amorphous Ga-Zn oxide (Ga:Zn = 2:1), Ga atom (bonded to 5 O; to 4 O without the defect; 2.43 Å from the defect) at interstitial H (charge -1; as a hydroxyl; nearest metals Ga at 2.4 Å, Zn at 2.7 Å, Ga at 2.8 Å, Ga at 3.0 Å and Ga at 3.0 Å) by r2SCAN (remark: such values missed their lab check; a learned potential made the glass; metals trap two of the electrons) -> NQCC C_Q for Ga-71 15.3 MHz, EFG tensor asymmetry 0.71
H-covered Ge(110) with one adatom bound to each topmost Ge, etch step (*Ge)(*GeH)2GeF + HF(g) + NH3(g) → (*GeH)2GeF2 + *GeH + NH3(g) (HF breaking the Ge-Ge back bond, with NH3 as the proton's relay), simulation box with 1.36 nm² in-plane area by r2SCAN+rVV10 (remark: this method missed its lab check on barriers; a higher saddle may lie on the way; a lower path may exist; the saddle covers only a later part of the step; the saddle covers only part of the step) -> reverse barrier height measured from the adsorbed product state 0.87 eV
non-crystalline In–Ga–Zn oxide with [In]:[Ga]:[Zn] = 4:2:3, O atom (neighbours Ga at 1.86 Å (which has 4 O), Zn at 1.99 Å (4 O), In at 2.12 Å (6 O), Zn at 2.13 Å (4 O)), pristine structure from quench run 6, 1 eV line broadening, absolute energy scale set by the measured peak of ZnO by r2SCAN with half a core hole (remark: such values missed their lab check; a learned potential made the glass) -> X-ray absorption onset E_onset at the O K edge (0.25 Mb criterion) 532.62 eV, center of mass of the O K-edge XAS spectrum between 528 and 548 eV 538.76 eV, location of the 1st of 2 maxima in the O K-edge absorption cross-section 538.0 eV, energy of the 2nd of 2 peaks in the O K-edge XANES 542.8 eV
rutile TiO₂ in P4₂/mnm, no. 136, Cr atom occupying a Ti lattice site (Cr_Ti), charge -1, spin 3/2, about D2h symmetry, nucleus: Ti with 6 O at 1.93 to 2.02 Å, 3.54 Å from the atom with the most spin, mean of 4 alike by HSE06 -> Voronoi atomic spin population ρ 0.009 electrons, Ns↑ − Ns↓ in the atom's PAW sphere 0.001 electrons, atomic d spin population ρd (PAW sphere) 0.009 electrons
reaction Ir(CH2CHCHCH2)(Cp)* → Ir(Cp)* + CH2CHCHCH2* on Ir(211) precovered with 1.6 (Cp) per nm², slab area 1.82 × 10⁻¹⁴ cm² per cell by harmonic transition-state theory on optB88-vdW//rev-vdW-DF2 (remark: the same calculation in rev-vdW-DF2 missed its lab check on clean surfaces' barriers; the barrier may be too high, as the path starts above the reactants' lowest state; may be too fast, as any rise to the separated fragments isn't counted) -> log₁₀ of the forward rate constant kf (s⁻¹) at 200 °C 4.5, log₁₀ of the forward rate constant kf (s⁻¹) at 300 °C 5.9, log₁₀ of the forward rate constant kf (s⁻¹) at 400 °C 6.9, common logarithm of the reaction probability per surface collision from the gas phase at 300 °C, layer blocking not included 0.0
monoclinic ZrO2 in P21/c, As on Zr's site, net spin 1 μB at charge 0 and 0 μB at charge -1 by r2SCAN (remark: one charge is never the lowest (negative U); this method missed its lab check) -> (0/1−) CTL above the VBM 1.21 eV, (0/1−) CTL below the CBM 2.95 eV
ordered ZnSe₀.₂₅S₀.₇₅ in P-43m, no. 215, Sn atom occupying a S lattice site (Sn_S), atomically ordered alloy by DD-RSH-CAM (remark: a further charge may be stable) -> most positive stable charge state 4 e, lowest stable charge state q -2 e
Al3 Ti1 in I4/mmm, no. 139, Cr diffusion by exchange with a vacancy, starting from Cr_Al + V_Al, lowest-energy pair with Cr moved to the Ti site by r2SCAN -> QTAIM charge of Cr in the ground-state configuration -0.08 e, local magnetic moment on Cr in the most stable configuration 2.93 Bohr magnetons, defect relaxation volume in the ground state -2.7 Å³, closest Cr-Al contact in the lowest-energy structure 2.63 Å, closest Cr-Ti contact in the lowest-energy structure 2.72 Å
GeTe in R3m, polar rhombohedral structure, in uniaxial strain normal to (11-20), lateral lattice held by r2SCAN (remark: not checked against measurements; in r2SCAN an instability sets in before the peak) -> ideal strength with lateral strains fixed at zero (first peak in true stress) 9.06 GPa, engineering strain at the peak of the tensile stress–strain curve 24 %, ideal strength σ_max normalised to the longitudinal elastic modulus 0.098
polar orthorhombic Hf₀.₅Zr₀.₅O₂ (space group 29) with cation-site Lu at 6.25% and compensating O vacancies on 1.56% of the O sublattice, (001)-oriented film at +2% biaxial strain, single Hf₁₅Zr₁₅Lu₂O₆₃ special quasirandom structure, lowest unconstrained polarization-switching path found for 32 formula units by LDA (remark: not checked against measurements; the path passes a structure below both polar states) -> switching barrier Eb 17.1 meV per formula unit
gas-phase dissociation PCl2(hmds)⁺ → PCl(hmds) + Cl⁺, hmds: bis(trimethylsilyl)amido by ωB97M-V//ωB97X-D3(BJ) (remark: not checked against measurements) -> 0 K dissociation energy 8.23 eV
the product complex of the gas-phase protolysis Ni(CH2CHCH2)2 + PH3 → Ni(CH2CHCH2)(PH2) + CH3CHCH2, singlet by PW6B95-D3(BJ)//ωB97X-D3(BJ) (remark: not checked against measurements) -> enthalpy at 298 K with respect to the infinitely separated reactants -43.7 kJ mol⁻¹
interstitial oxygen near the Al₂O₃/Ge(001) heterointerface, 0.1 Å into the amorphous Al2O3 from interface 2, the lower (001) face of Ge against Al2O3, bonded to 1 Al + 2 Ge at charge 0, bonded to 2 Ge at charge -2 by HSE06 (remark: one site in one model; a metastable level; includes a wider rearrangement of the stack; its rebonding leaves an atom further out short of a bond; the defect moves or rebonds away from this site; not converged with the cell's size; this method missed its lab check) -> vertical transition level relative to the Ge valence band maximum, q = -1 → -2 0.66 eV, reorganization energy in the final charge state, q = -1 → -2 0.21 eV, configuration coordinate displacement ΔQ for the -1/-2 transition 3.0 amu^½ Å
Pca2₁ HfO₂ with Y on 6.25% and Ta on 6.25% of the cation sites, (001) film, 0% biaxial strain, Hf₂₈Y₂Ta₂O₆₄ SQS cell, homogeneous polarization switching via Pbcm with O crossing the cation planes by r2SCAN (remark: not checked against measurements) -> switching barrier Eb 176.1 meV per formula unit, energy of the polarization-reversed state with respect to the starting state, for a fixed dopant arrangement 0.2 meV per formula unit, Ps = ΔP/2 along the c axis 69.6 μC cm⁻²
INT3 of Y-O bond cleavage in the YCl₂(H₂O)-OY(OH)₂(H₂O) cluster model of Y₂O₃ by H₃PO₄ in aqueous solution, 3 further explicit waters, etchant at 1 mol/L, a path on which the metal first binds the new group; at this point: with the bond whole and a new group other than water on the metal by ωB97M-V/SMD//B3LYP-D4 -> Wiberg bond index of the Y–O bond to the leaving group 0.22, IAO atomic charge at the Y centre 1.19 e, net atomic charge of the leaving O from IAO population analysis -0.66 e
HfO2 in Pca21, Sc on Hf's site, charge 0, spin 1/2, about C1 symmetry, nucleus: O with 3 Hf at 2.04 to 2.16 Å, 2.74 Å from the atom with the most spin by r2SCAN on HSE06 geometries (remark: a lower, rearranged state exists; the electron may be partly the host's own) -> ¹⁷O quadrupole coupling constant 2.22 MHz, Voronoi atomic spin population ρ 0.029 electrons
alpha-Al₂O₃, Na atom occupying an Al lattice site (Na_Al), charge +1, spin 3/2, about C3 symmetry, nucleus: O with 3 Al at 1.86 to 1.96 Å and 1 Na at 2.12 Å, with the most spin, mean of 3 alike by r2SCAN on HSE06 geometries (remark: the ground state is unsure) -> ¹⁷O quadrupole coupling constant -8.93 MHz, Voronoi atomic spin population ρ 0.557 electrons
BP (F-43m) with O on 1.56% of the P sites (6.7×10²⁰ cm⁻³), periodic array of neutral dopants, at the undoped r2SCAN lattice, site symmetry 3m, no spin-orbit coupling by TASK on r2SCAN geometries (remark: not checked against measurements; one dopant per cell can't show mixed charge states) -> free-carrier-to-dopant ratio n_free/N_dop (carriers in host bands) 0.00
Ru substituting for Si at the coincidence interface of C54 TiSi2(001) with Ru(0001), substituting on the most compressed Si site, one solute atom per 0.79 nm², matched at 1:3 surface cells, rotated by 29.9°, Ru strained by 2% and 1.4%, with a the shortest axis and c the longest by r2SCAN (remark: not checked against measurements; an idealized interface, with no sites tried inside the Ru) -> E_seg relative to a substitutional site in bulk TiSi₂ (negative if bound) -0.90 eV
aqueous [NbO(C₂H₃O₂)(OH)₂(H₂O)₂] complex, distorted octahedral, singlet, ligand bound by 1 carboxyl O; ligand, in any protonation state: acetate by B3LYP-D4/C-PCM with no outer waters -> highest harmonic vibrational frequency 3831 cm-1
surface reaction SiH₂F₂* → SiHF₂* + H* over ZrSi₂(021), Si-terminated, axes c < a < b by harmonic transition-state theory on RPBE//rev-vdW-DF2 (remark: DFT didn't follow the whole path; the reactant is unbound in this method, so this means little) -> log₁₀ of the forward rate constant kf (s⁻¹) at 200 °C 9.2, log₁₀ of the forward rate constant kf (s⁻¹) at 300 °C 9.7, log₁₀ of the forward rate constant kf (s⁻¹) at 400 °C 10.0
a-InGaO (In:Ga = 1:5), Ga atom (with a share of the trapped electrons; neighbours O at 1.93, 1.97 and 2.00 Å; nearest metal Ga at 3.08 Å; 2.16 Å from the defect) at interstitial H (charge -1; as a hydroxyl; nearest metals Ga at 2.2 Å, Ga at 2.3 Å, In at 2.7 Å, Ga at 3.3 Å and Ga at 3.6 Å) by r2SCAN (remark: not checked against measurements; a learned potential made the glass; the structure isn't a minimum in HSE06; it may ionize in a larger cell; metals trap two of the electrons, and in HSE06 such forms are almost never as stable as charge +1; without the cell's charged background, about 0.2 eV higher per unit of positive charge; with the core hole its sign may differ) -> initial-state chemical shift of the Ga 1s binding energy from its mean in the defect-free film -0.73 eV, initial-state ΔBE(Ga 1s) vs. the same atom without the defect -0.28 eV
cleavage of the Si–H bond in Si(SiH₃)₂(OH)-H (Si cluster model) by aqueous OH⁻, associative pathway, 3 additional explicit waters, etchant concentration 1 mol/L by ωB97M-V/C-PCM//B3LYP-D4 (remark: this method missed its lab check; in ωB97M-V/SMD it lies below a neighboring minimum, so is no barrier from that side) -> Gibbs free energy of TS3 (H transfer) relative to the separated reactants at 25 °C 18.7 kJ mol⁻¹
gas-phase ligand exchange SiH(N(CH3)2)3 + Zn(C2H5)2 → SiH(CH2CH3)(N(CH3)2)2 + Zn(N(CH3)2)(C2H5) by ωB97M-V//ωB97X-D3(BJ) (remark: not checked against measurements) -> enthalpic barrier at 298 K from infinitely separated reactants along the singlet reaction path 81.8 kJ mol⁻¹